Calculated properties

## CdGa2HfO6 [P-3m1]
rVV10 results
Voigt–Reuss–Hill shear modulus: 53.16 GPa
modulus of elasticity (Hill average): 143.8 GPa
elastic stiffness coefficient c11: 216.2 GPa
elastic stiffness coefficient c12: 112.7 GPa
elastic stiffness coefficient c13: 143.0 GPa

## Ni2LiAsP [Cmcm]
HSE results
theoretical band gap: 0.00 eV

## In4Sb3Bi [P-43m], +1.5% biaxial strain in the (001) plane
BEEF-vdW results
softest optical mode frequency at q = 0 (negative if unstable): 28.66 1/cm

## stannite AZTS
r²SCAN results
softest optical mode frequency at q = 0 (negative if unstable): 44.23 1/cm
direction-averaged lattice contribution to the thermal conductivity at 300 K: 1.467 W/mK
lattice thermal conductivity perpendicular to the c axis at 300 K: 1.749 W/mK
lattice thermal conductivity κ_L along c at 300 K: 0.904 W/mK
mean phonon thermal conductivity κ_ph at 300 K, excluding phonon-isotope scattering: 1.479 W/mK

## SnPb4Te5 [C2/m]
GGA-PBEsol results
average volume per atom: 33.0 Å^3/atom

## CuSiS3 [C2/m]
r2SCAN+rVV10 results
remark: without LO-TO splitting
highest optical phonon frequency at Γ: 582 1/cm

## RbAsS2 [Cc], -1% biaxial strain parallel to (010)
r²SCAN results
remark: without LO-TO splitting
highest optical phonon frequency at Γ: 440 1/cm

## HgCs2SiSe4 [I-42m]
HSE results
formation energy from the elements: -0.87 eV/atom

## Al2Ta [P6_222], at 10 GPa
SevenNet-0 (machine-learned potential) results
remark: without LO-TO splitting
highest optical phonon frequency at Γ: 339 1/cm

## Zn2PdBaSi [I4mm]
HSE results
remark: without LO-TO splitting
highest optical phonon frequency at Γ: 267 1/cm

## GaAg3Ba [I4mm]
PET-OMAD-S (machine-learned potential) results
elastic stiffness coefficient c44: 18.86 GPa
frequency of the highest optical mode at Γ in the computed cell: 174.2 1/cm
Hill-averaged Poisson ratio: 0.381
polycrystalline longitudinal elastic wave velocity v_l: 3.147 km/s
S-wave velocity of the polycrystalline material: 1.382 km/s
Debye temperature from elastic constants: 163.0 K

## Ti2TaNbN4 [I4/mmm]
HSE results
density of electronic states g(E) within roughly 0.2 eV on either side of the Fermi level: 0.352 states/eV per atom

## Cd3BeTeSe3 [R3m]
Hartree-Fock+SOC results
compression modulus: 49 GPa

## Al2BP2As [I-4m2], -2.4% biaxial strain in the (001) plane
r²SCAN results
strain energy per atom: 11.99 meV atom⁻¹
average in-plane stress (tensile positive): -4.555 GPa

## Mn2LaO6 [P-31m]
HSE results
density of electronic states g(E) within roughly 0.2 eV on either side of the Fermi level: 0.393 states/eV per atom
spin polarization ratio near the Fermi energy: 100 %
maximum local spin moment: 2.460 μB

## copper germanium sulphide [Imm2]
CHGNet 0.3.0 (machine-learned potential) results
remark: without LO-TO splitting
highest optical phonon frequency at Γ: 284 1/cm